The adsorbed product of the step InMe3 → InMe2* + Me* on bare Mo(110) surface (surface concentration Γ = 0.89 nm⁻²) was studied in r2SCAN on r2SCAN+rVV10 geometries (remark: the product may have lower forms), where its work function Φ of the adsorbate/substrate system equals 4.07 eV.

Nb_Se defect in a free-standing 2H-WSe₂ monolayer was studied in rev-vdW-DF2, where its q at E_F = E_VBM + E_g/2 equals 0.00 e.

Within r2SCAN-D4//ωB97X-D3(BJ), the gas-phase dissociative electron attachment e⁻ + SiCl(OMe)2 → SiCl(OMe)⁻ + OCH3 (remark: not checked against measurements) is found to have a thermochemical threshold E_th(0 K) of 2.34 eV.

The etch step (*Si)2(*SiH)SiH + Cl2(g) → (*Si)(*SiH)SiHCl + *SiCl (Cl2 breaking the Si-Si back bond) on Si(100)-(2×1), with one H on each dimer atom (1.18 nm² cell) was studied in r2SCAN+rVV10 (remark: not checked against measurements), where its ΔE_ads before reaction (negative if bound) equals -0.26 eV.

Within r2SCAN on r2SCAN+rVV10 geometries, reacted InMe3 (split into C2H6In (on O) and CH3 (on Si)) on amorphous SiO2 with 4.1 Si-CH3 per nm² (coverage 0.69 per nm²) (remark: one small patch, and a learned potential made the glass; other products may be lower) is found to have an adsorbate-induced vacuum level shift relative to the adsorbate-free surface of -0.56 eV.

The reaction N-H* + Hf(MeCp)2Me(OMe) → N-Hf(MeCp)2Me* + MeOH (with that N pulled off the surface, so that the unit has no bond to the surface; Hf(MeCp)2Me(OMe) = methoxo(methyl)bis(methylcyclopentadienyl)hafnium) on AlN(0001) with 75% of the surface Al atoms bearing NH₂ and 25% bearing NH₃ (1.00 nm² periodic slab model) was studied in r2SCAN+rVV10 (remark: the polar slab has an unscreened field), where its H–O separation at the saddle point for the bond that forms equals 1.07 angstrom, its Hf–N separation at the saddle point for the bond that forms equals 2.22 angstrom, its d_TS(N–H) of the bond cleaved in the reaction equals 1.46 angstrom and its lower bound on ν_imag of the transition state equals 169 1/cm.

Interstitial C diffusion in Ni₂Si [Pnma, No. 62] (C at the maximum of the energy profile for [010] diffusion, with 3 Si and 4 Ni as neighbors) was studied in r²SCAN (remark: rough, from a coarse k-mesh), where its relaxation volume ΔV_rel equals 7.8 Å³.

Within LDA, Hf-substituted Ruddlesden-Popper Sr₄Ti₃O₁₀ (1 Hf on Ti sites per 2 f.u.) (stress-free, space group C2/m, the ideal Ruddlesden-Popper cell's axes a ≤ b, single domain at 0 K and fixed strain) (remark: the same calculation in r2SCAN+rVV10 missed its lab check) is found to have a mean static relative permittivity of 93.2, a zero-frequency relative permittivity along a of 121, an ε_b(0) of 121 and a static dielectric constant along c of 38.4.

La-doped AlN in the planar-constrained layered hexagonal phase (8.33% overall cation substitution, dopants only in every other (0001) plane) (σ = 0, Al₄₄La₄N₄₈ supercell) was studied in HSE06 on r2SCAN+rVV10 geometries (remark: this method missed its lab check), where its calculated VBM–CBM gap (counting any defect levels) equals 3.07 eV.

Butanal adsorbed on bare Pt(111) (1.07 nm² cell) was studied in RPBE//r2SCAN+rVV10 (remark: not checked against measurements; its electronic state is in doubt), where its E_ads of the molecule (negative = bound) equals 0.65 eV.

CH₃NCH₂ on Hf/N-terminated HfN(100) was studied in RPBE//rev-vdW-DF2 (remark: the same calculation in rev-vdW-DF2 missed its lab check; the program warned about an electronic state), where its adsorption energy (negative values indicate binding) equals -1.34 eV and its ΔE_f (vs. CH₄(g), NH₃(g), H₂(g)) equals 1.98 eV.

t-phase (P42/nmc) ZrO₂ with La and Y dopants on 6.25% and 6.25% of the cation sites and compensating vacancies on 3.12% of the O sublattice (zero pressure, one Zr₂₈La₂Y₂O₆₂ SQS) was studied in r2SCAN+rVV10 (remark: this method missed its lab check; the polar phase is strongly distorted), where its relative energy with respect to the ferroelectric Pca2_1 phase equals -32.1 meV per formula unit.

The band of the antisymmetric Si-N stretch of NH bonded to two Si (mixed with the bend of NH bonded to two Si; one mode per cell) at the reacting site before the step N-H* + MoF6 → N-MoF5* + HF on (0001) surface of β-Si₃N₄ bearing 6.0 NH₂ and 6.0 NH per square nanometer (slab model with a cell area of 1.5 nm²) was studied in r2SCAN+rVV10 (remark: less sure, as it couples to atoms that were held), where its weight of the assigned motion in the band equals 62 %.

[Ge(OH)₄](aq) + HF ⇌ [GeF(OH)₃(H₂O)](aq) was studied in PBE0-D3(BJ)/SMD//B3LYP-D4 with no outer waters (remark: not checked against measurements, and ωB97M-V/SMD's mean absolute error on binding constants is 8.1 log units), where its logarithm of the equilibrium constant (log_10 K) at 25 °C equals 1.9.

the aqueous cleavage of the B-O bond of [B(OH)2F-OSiH3]⁻ (a cluster model of borosilicate glass) by water (3 further explicit waters, in pure water, dissociative path) was studied in PBE0-D3(BJ)/SMD//B3LYP-D4 (remark: this method missed its lab check), where its Δ‡G at 25 °C (greatest increase from the reactants or any preceding local minimum) equals 58.7 kJ mol⁻¹ and its log10(k_Eyring/s⁻¹) per bond at 25 °C in pure water equals 2.5.

BaAg₂As₂ [I4/mmm, No. 139] (crystal structure from r2SCAN) was studied in r²SCAN, where its product of bulk resistivity and electron mean free path for current along a, with constant mean free path equals 50.9 ×10⁻¹⁶ Ω m², its resistivity–mean free path product for transport along c, constant-λ approximation equals 26.5 ×10⁻¹⁶ Ω m² and its resistivity-mean free path product ρλ in the constant-λ approximation (from the orientationally averaged conductivity) equals 39.0 ×10⁻¹⁶ Ω m².